* gaseous RhF(NH2), name: amidofluororhodium: PBE0-D3(BJ)//ωB97X-D3(BJ) (remark: a ground state's spin is unsure) E_el(doublet) − E_el(quartet) 0.17 eV
* gaseous TaCl3⁻, quartet, anion of: tantalum trichloride: r2SCAN-D4//ωB97X-D3(BJ) (remark: a ground state's spin is unsure) E_el(doublet) − E_el(quartet) 0.22 eV
* gaseous NiOI, name: iodooxonickel: ωB97M-V//ωB97X-D3(BJ) (remark: the doublet is spin-contaminated, so the true gap may differ much) E_el(doublet) − E_el(quartet) 0.21 eV
* gaseous NbH2, name: niobium dihydride: ωB97M-V//ωB97X-D3(BJ) (remark: the doublet is spin-contaminated, so the true gap may differ much) E_el(doublet) − E_el(quartet) 0.48 eV
* gaseous MoCp(NH2)2, name: diamido(cyclopentadienyl)molybdenum: PBE0-D3(BJ)//ωB97X-D3(BJ) (remark: a ground state's spin is unsure) E_el(doublet) − E_el(quartet) 0.15 eV
* gaseous TiH2⁻, quartet, anion of: titanium dihydride: r2SCAN-D4//ωB97X-D3(BJ) (remark: the doublet is spin-contaminated, so the true gap may differ much; a ground state's spin is unsure) E_el(doublet) − E_el(quartet) 0.14 eV
* gaseous TaBr2, name: tantalum dibromide: B2GP-PLYP-D3(BJ)//ωB97X-D3(BJ) (remark: the doublet is spin-contaminated, so the true gap may differ much; a ground state's spin is unsure) E_el(doublet) − E_el(quartet) 0.15 eV
* gaseous Ni(OH)2⁺, quartet, cation of: dihydroxonickel: B2GP-PLYP-D3(BJ)//ωB97X-D3(BJ) (remark: the doublet is spin-contaminated, so the true gap may differ much) E_el(doublet) − E_el(quartet) 0.05 eV
* gaseous CoCl(CO)2⁺, quartet, cation of: dicarbonylchlorocobalt: PBE0-D3(BJ)//ωB97X-D3(BJ) E_el(doublet) − E_el(quartet) 0.46 eV
* gaseous WCl2(OH), name: dichloro(hydroxo)tungsten: B2GP-PLYP-D3(BJ)//ωB97X-D3(BJ) (remark: the doublet is spin-contaminated, so the true gap may differ much) E_el(doublet) − E_el(quartet) 0.40 eV
* gaseous Ta(NEt2)⁺, quartet, rearranged, cation of: (diethylamido)tantalum: PBE0-D3(BJ)//ωB97X-D3(BJ) (remark: the doublet is spin-contaminated, so the true gap may differ much; a ground state's spin is unsure) E_el(doublet) − E_el(quartet) 0.29 eV
* gaseous Fe(CO)3(NCMe)⁺, quartet, cation of: (acetonitrile)tricarbonyliron: r2SCAN-D4//ωB97X-D3(BJ) (remark: a ground state's spin is unsure) E_el(doublet) − E_el(quartet) -0.28 eV
* gaseous Re(O)H⁻, quartet, anion of: hydridooxorhenium: PBE0-D3(BJ)//ωB97X-D3(BJ) (remark: the doublet is spin-contaminated, so the true gap may differ much) E_el(doublet) − E_el(quartet) 0.11 eV
* gaseous MoF(OH)⁺, quartet, cation of: fluoro(hydroxo)molybdenum: ωB97M-V//ωB97X-D3(BJ) (remark: the doublet is spin-contaminated, so the true gap may differ much) E_el(doublet) − E_el(quartet) 0.29 eV
* gaseous WCl(NH2)⁺, quartet, cation of: amidochlorotungsten: r2SCAN-D4//ωB97X-D3(BJ) (remark: the doublet is spin-contaminated, so the true gap may differ much) E_el(doublet) − E_el(quartet) 0.47 eV
* gaseous TaI⁺, quartet, cation of: tantalum monoiodide: r2SCAN-D4//ωB97X-D3(BJ) (remark: the doublet is spin-contaminated, so the true gap may differ much) E_el(doublet) − E_el(quartet) 0.34 eV
* gaseous MoCpCl2, name: dichloro(cyclopentadienyl)molybdenum: B2GP-PLYP-D3(BJ)//ωB97X-D3(BJ) (remark: the doublet is spin-contaminated, so the true gap may differ much) E_el(doublet) − E_el(quartet) 0.23 eV
* gaseous Ni(O)H, name: hydridooxonickel: PBE0-D3(BJ)//ωB97X-D3(BJ) (remark: a ground state's spin is unsure) E_el(doublet) − E_el(quartet) 0.17 eV
* gaseous Nb(NtBu)Br⁻, quartet, anion of: bromo(tert-butylimido)niobium: r2SCAN-D4//ωB97X-D3(BJ) (remark: the doublet is spin-contaminated, so the true gap may differ much) E_el(doublet) − E_el(quartet) 0.28 eV
* gaseous WO(NMe2), name: (dimethylamido)oxotungsten: r2SCAN-D4//ωB97X-D3(BJ) (remark: the doublet is spin-contaminated, so the true gap may differ much) E_el(doublet) − E_el(quartet) 0.18 eV
* gaseous TiCp, name: (cyclopentadienyl)titanium: ωB97M-V//ωB97X-D3(BJ) (remark: the doublet is spin-contaminated, so the true gap may differ much; a ground state's spin is unsure) E_el(doublet) − E_el(quartet) 0.08 eV
* gaseous Co(EtCp)⁻, quartet, anion of: (ethylcyclopentadienyl)cobalt: ωB97M-V//ωB97X-D3(BJ) (remark: the doublet is spin-contaminated, so the true gap may differ much) E_el(doublet) − E_el(quartet) 0.16 eV
* gaseous MoF3Cl⁻, quartet, anion of: chlorotrifluoromolybdenum: r2SCAN-D4//ωB97X-D3(BJ) (remark: the doublet is spin-contaminated, so the true gap may differ much) E_el(doublet) − E_el(quartet) 0.38 eV
* gaseous TaI2, name: tantalum diiodide: B2GP-PLYP-D3(BJ)//ωB97X-D3(BJ) (remark: the doublet is spin-contaminated, so the true gap may differ much; a ground state's spin is unsure) E_el(doublet) − E_el(quartet) 0.19 eV
* gaseous Fe(CO)3(N2)⁺, quartet, cation of: tricarbonyl(dinitrogen)iron: PBE0-D3(BJ)//ωB97X-D3(BJ) (remark: a ground state's spin is unsure) E_el(doublet) − E_el(quartet) 0.10 eV
* gaseous W(NtBu)⁻, quartet, anion of: (tert-butylimido)tungsten: r2SCAN-D4//ωB97X-D3(BJ) (remark: the doublet is spin-contaminated, so the true gap may differ much) E_el(doublet) − E_el(quartet) 0.34 eV
* gaseous Zr(MeCp)2⁻, quartet, anion of: bis(methylcyclopentadienyl)zirconium: ωB97M-V//ωB97X-D3(BJ) E_el(doublet) − E_el(quartet) 0.35 eV
* gaseous TiH, name: titanium monohydride: B2GP-PLYP-D3(BJ)//ωB97X-D3(BJ) (remark: the doublet is spin-contaminated, so the true gap may differ much) E_el(doublet) − E_el(quartet) 0.38 eV
* gaseous MoCl4(NCMe)⁻, quartet, anion of: (acetonitrile)tetrachloromolybdenum: r2SCAN-D4//ωB97X-D3(BJ) (remark: the doublet is spin-contaminated, so the true gap may differ much) E_el(doublet) − E_el(quartet) 0.50 eV
* gaseous RuF2⁺, quartet, cation of: ruthenium difluoride: PBE0-D3(BJ)//ωB97X-D3(BJ) (remark: the doublet is spin-contaminated, so the true gap may differ much) E_el(doublet) − E_el(quartet) 0.45 eV
* gaseous RuOF2⁺, quartet, cation of: difluorooxoruthenium: PBE0-D3(BJ)//ωB97X-D3(BJ) (remark: a ground state's spin is unsure) E_el(doublet) − E_el(quartet) 0.15 eV
* gaseous IrCl⁺, quartet, cation of: iridium monochloride: ωB97M-V//ωB97X-D3(BJ) (remark: the doublet is spin-contaminated, so the true gap may differ much) E_el(doublet) − E_el(quartet) 0.47 eV